Within HSE06, La12Sn3Al (P4/mmm) is found to have a mean atomic volume of 32.1 Å³ per atom.